DFT results

| Compound | Symmetry | Case | Functional | Remark | Result |
|---|---|---|---|---|---|
| diamond cubic Si | Fd-3m | C on Si's site next to interstitial O, charge 0, Cs symmetry, local vibrational mode: the 2nd highest of 5 | PBEsol at r²SCAN's lattice | - | harmonic wavenumber (64-site cell, one k-point) 673 cm-1 |
| hydroxylated (101) face of α-cristobalite SiO₂ with 4.9 OH nm⁻² present as single silanols | - | band of the bend of OH bonded to Si (mixed with the Si-O stretch of OH bonded to Si; the lower in wavenumber of 2 such; 3 modes per cell) at the reacting site before the step O-H* + SiH3(NiPr2) → O-SiH3* + HNiPr2, cell covering 1.6 square nanometres | rev-vdW-DF2 | such values missed their lab check in r2SCAN+rVV10 | harmonic wavenumber (intensity-weighted mean) 899 cm-1 |